Compound	Symmetry	Case	Theory	Result
Hf3Al4B2	R32	-	HISS	density of states within about 0.4 eV of the Fermi energy 0.099 states/eV per atom; largest normal-mode wavenumber at the simulation cell's Brillouin-zone center 639.7 cm^-1
ZrRhPdAu	Pmmm	uniaxial strain ∥ [010]: +0.8%	r2SCAN+SOC	density of states within about 0.2 eV of the Fermi energy 0.195 states/eV per atom; ⟨v$_F$⟩ 3.632 10⁵ m/s; elastic strain energy 0.650 meV atom⁻¹; longitudinal stress in uniaxial tension (+) or compression (−) 1.470 GPa